compound  functional  remark  result
Fm-3m Na2Te(110) on I-43d Bi4Ge3O12(110)  r2SCAN+rVV10  -  interfacial work of separation 0.997 J/m2; shortest film–substrate distance 2.20 Å; interface dipole Δ -0.342 eV
bilayer HfTe₂  r2SCAN+rVV10  this method failed a lab check: work of separation  work of adhesion 0.309 J/m2
CdSe (110) (F-43m)/Mg₃NF₃ (100) (Pm-3m) junction  r2SCAN+rVV10  -  interfacial work of separation 0.570 J/m2; shortest film–substrate distance 2.41 Å; interface dipole Δ 1.44 eV
interface between Sc (0001) and YF₃ (111) (β-YF3 structure)  r2SCAN+rVV10  this method failed a lab check: a work of adhesion's change between two substrates  interfacial work of separation 1.43 J/m2; work of adhesion (lesser of the work of separation and twice the metal surface energy) 1.43 J/m2; θc 92.8 °
TaB₂ (0001) (P6/mmm)/WB₂ (0001) (P6₃/mmc) junction, fit 2  r2SCAN+rVV10  -  interfacial work of separation 6.50 J/m2; shortest film–substrate distance 2.35 Å; contact potential difference Φ(TaB₂) − Φ(WB₂) 1.53 eV
TiC (100) (Fm-3m)/IrSi (101) (Pnma) junction  r2SCAN+rVV10  -  interfacial work of separation 2.69 J/m2; shortest film–substrate distance 1.93 Å; contact potential difference Φ(TiC) − Φ(IrSi) -0.753 eV
MgF₂ (101) (P4₂/mnm)/InGaN₂ (110) (Pmc2₁) [wurtzite (10-10)] junction  r2SCAN+rVV10  -  interfacial work of separation 0.665 J/m2; shortest film–substrate distance 2.04 Å; interface dipole Δ 0.168 eV
KMgF₃ (110) (Pm-3m)/ThO₂ (110) (Fm-3m) junction  r2SCAN+rVV10  -  interfacial work of separation 0.932 J/m2; shortest film–substrate distance 2.44 Å; interface dipole Δ 1.62 eV
GaN (110) (F-43m)/Gd₂O₃ (110) (Ia-3) junction  r2SCAN+rVV10  -  interfacial work of separation 1.46 J/m2; shortest film–substrate distance 1.90 Å; interface dipole Δ 1.84 eV
Fm-3m KBr(100) on Fm-3m TmN(100), fit 2  r2SCAN+rVV10  -  interfacial work of separation 0.321 J/m2; shortest film–substrate distance 3.37 Å; interface dipole Δ -0.505 eV
P63/mmc InSe(0001) on Pnnm InS(010), fit 2  r2SCAN+rVV10  -  interfacial work of separation 0.218 J/m2; shortest film–substrate distance 3.52 Å; interface dipole Δ -0.151 eV
Pm-3m PrCd(110) on F-43m AlSb(110)  r2SCAN+rVV10  this method failed a lab check: work of separation  interfacial work of separation 1.54 J/m2
PbSe (100) (Fm-3m)/PbZrO₃ (001) (Pbam) junction  r2SCAN+rVV10  -  interfacial work of separation 1.15 J/m2; shortest film–substrate distance 2.62 Å; interface dipole Δ 0.530 eV
BaZrO₃ (110) (Pm-3m)/LaYO₃ (001) (Pnma) junction, fit 2  r2SCAN+rVV10  -  interfacial work of separation 2.80 J/m2; shortest film–substrate distance 2.10 Å
Fm-3m TiN(100) on Fm-3m TaC(100)  r2SCAN+rVV10  -  interfacial work of separation 1.12 J/m2; shortest film–substrate distance 2.25 Å; contact potential difference Φ(TiN) − Φ(TaC) -0.732 eV
P-6m2 ZrTe(10-11) on P63mc GaN(11-20)  r2SCAN+rVV10  this method failed a lab check: work of separation  interfacial work of separation 1.98 J/m2